r2SCAN with HSE06 band edges predicts that a Zn contact on Ga₂AsSb(001) (remark: this method failed a lab check: a barrier's change between two contacts on one III–V crystal; this method failed a lab check: a barrier's change between two nitrides or other such compounds on Si or Ge) has an electron barrier height of 0.364 eV and a hole barrier height of 0.0478 eV. r2SCAN+rVV10 with HSE06 band edges gives a monoclinic Ta₂Se₃(101̄) contact to cubic BeTe(110) (remark: this method failed a lab check: a barrier's change between two metals on one substrate) an electron barrier height of 1.27 eV and a hole barrier height of 1.11 eV. r2SCAN+rVV10 with HSE06 band edges gives a cubic Au(111) contact to monoclinic LuTaO₄(010) (remark: this method failed a lab check: a barrier's change between two metals on one substrate) an electron barrier height of 1.74 eV and a hole barrier height of 3.97 eV. r2SCAN+rVV10 with HSE06 band edges predicts that a cubic Co₂MnSi(211) contact to monoclinic La₂SiO₅(101̄) (remark: this method failed a lab check: a barrier's change between two metals on one substrate) has an electron barrier height of 2.23 eV and a hole barrier height of 4.01 eV.